SnHgCu₂S₂Se₂ (C2) by DFT-r2SCAN (remark: without LO-TO splitting) -> highest zone-center phonon frequency 322 cm⁻¹